{"compound": "SiI2(ads) → SiI(ads) + I(ads) on CoSi2(110) with mixed Co/Si termination", "method": "harmonic transition-state theory on r2SCAN+rVV10//rev-vdW-DF2", "remark": "the same calculation in rev-vdW-DF2 missed its lab check on barriers", "log10 of the backward rate constant in s⁻¹ (300 °C, per site at unit coverages)": 3.0, "log10 of the reaction probability per collision from the gas (300 °C)": 0.0}
{"compound": "the reaction IrCp(CO)* → Ir(CO)* + (Cp)* on Ir(211)", "method": "harmonic transition-state theory on r2SCAN+rVV10//rev-vdW-DF2", "remark": "the same calculation in rev-vdW-DF2 missed its lab check on barriers; the barrier may be far too high, as the top wasn't joined to the reactant; no saddle, as the path falls straight to the products", "log10 of the backward rate constant in s⁻¹ (300 °C, per site at unit coverages)": 5.8}
{"compound": "the reaction Si3H8* → SiH3SiH2* + SiH3* on Ni/Si-terminated NiSi(111) precovered with 1.3 iPr-amd per nm²", "system": "1.54 nm² cell, iPr-amd: N,N'-diisopropylacetamidinate", "method": "harmonic transition-state theory on r2SCAN+rVV10//rev-vdW-DF2", "remark": "the same calculation in rev-vdW-DF2 missed its lab check on clean surfaces' barriers; the layer rearranges into a higher form than its reference, and a lower one may exist", "log10 of the backward rate constant in s⁻¹ (300 °C, per site at unit coverages)": -4.7, "log10 of the reaction probability per collision from the gas (300 °C, if the layer doesn't block it)": -2.4}
{"compound": "the reaction Ru(cymene)(chd)* + O* → Ru(cyclo[CH2CHCHCHCHCH])(cymene)* + OH* on Ru(10-11)", "system": "chd: 1,3-cyclohexadiene, cymene: p-cymene", "method": "harmonic transition-state theory on rev-vdW-DF2", "remark": "this method missed its lab check on barriers; an adsorbate's ring lies on the surface, and has nearly left its metal", "log10 of the backward rate constant in s⁻¹ (300 °C, per site at unit coverages)": -28.1}
{"compound": "N(CH3)2 ligand loss, Al(N(CH3)2)2(C5H4Et)(ads) → Al(N(CH3)2)(C5H4Et)(ads) + N(CH3)2(ads), on the Al-terminated Ni2Al3(10-11) surface", "method": "harmonic transition-state theory on RPBE//rev-vdW-DF2", "remark": "the barrier may be far too high, as the path may not begin at the reactant's lowest pose", "log10 of the backward rate constant in s⁻¹ (300 °C, per site at unit coverages)": 0.6, "log10 of the reaction probability per collision from the gas (300 °C)": -4.8}
{"compound": "the reaction Ru(cyclo[CCHCHCHCH])(Cp)* → Ru(Cp)* + cyclo[CCHCHCHCH]* on Al/Ru-terminated RuAl(110)", "method": "harmonic transition-state theory on r2SCAN+rVV10//rev-vdW-DF2", "remark": "the same calculation in rev-vdW-DF2 missed its lab check on barriers; the barrier may be too low, as DFT didn't follow the whole path; the slab's lower magnetic state isn't used", "log10 of the backward rate constant in s⁻¹ (300 °C, per site at unit coverages)": 6.8}
{"compound": "elementary step Mo(NH3)(CO)5* → Mo(CO)5* + NH3* on the Mo/N termination of β-Mo2N(001)", "method": "harmonic transition-state theory on optB88-vdW//rev-vdW-DF2", "remark": "the same calculation in rev-vdW-DF2 missed its lab check on barriers; the program warned about an electronic state; only an estimate, as no saddle converged; further bonds break past the saddle", "log10 of the backward rate constant in s⁻¹ (300 °C, per site at unit coverages)": -3.4}
{"compound": "SiHCl3* → SiCl3* + H* on δ-Ni2Si(100) (b < a < c), Ni-terminated, 13.4 Si nm⁻² precoverage", "system": "simulation cell of 1.05 nm² in the surface plane", "method": "harmonic transition-state theory on RPBE//rev-vdW-DF2", "remark": "the surface itself rearranges", "log10 of the backward rate constant in s⁻¹ (300 °C, per site at unit coverages)": -3.2, "log10 of the reaction probability per collision from the gas (300 °C)": -11.4}
{"compound": "transfer of one fluorine atom from RhF4* to the surface, leaving RhF3*, on C-modified RhAl(110) (Al/Rh-terminated, 7.9 preadsorbed C/nm²)", "system": "simulation cell of 1.01 nm² in the surface plane", "method": "harmonic transition-state theory on RPBE//rev-vdW-DF2", "remark": "the surface itself rearranges; a bond is so stretched that an adsorbate may be little more than its pieces; the layer rearranges into a lower form than its reference; an adsorbed state may be short-lived; the layer rearranges into a higher form than its reference, and a lower one may exist; the layer has a lower arrangement that the search missed; counts from the reactant's rearranged layer; may include a further rebuilding of the surface; the layer is metastable; no saddle was found on the path; further bonds break past the saddle", "log10 of the backward rate constant in s⁻¹ (300 °C, per site at unit coverages)": -7.9}
{"compound": "reaction H2O* + O* → 2 OH* on Al/Co-terminated CoAl(110) precovered with 6.6 AlCl per nm²", "system": "simulation cell of 0.91 nm² in the surface plane", "method": "harmonic transition-state theory on optB88-vdW//rev-vdW-DF2", "remark": "the same calculation in rev-vdW-DF2 missed its lab check on clean surfaces' barriers", "log10 of the backward rate constant in s⁻¹ (300 °C, per site at unit coverages)": 9.0}
{"compound": "W(C2H5)Br4* → WBr4* + C2H5* on W(110)", "method": "harmonic transition-state theory on r2SCAN+rVV10//rev-vdW-DF2", "remark": "the same calculation in rev-vdW-DF2 missed its lab check on barriers; only an estimate, as no saddle converged; a reactant or product has no intact minimum", "log10 of the backward rate constant in s⁻¹ (300 °C, per site at unit coverages)": -3.8}
{"compound": "Al(C2H5)2* → Al(C2H5)* + C2H5* on aluminum-terminated D0₂₃-phase ZrAl3(110)", "method": "harmonic transition-state theory on rev-vdW-DF2", "remark": "this method missed its lab check on barriers; no saddle, as the path falls straight to the products; a reactant or product has no intact minimum", "log10 of the backward rate constant in s⁻¹ (300 °C, per site at unit coverages)": 11.2}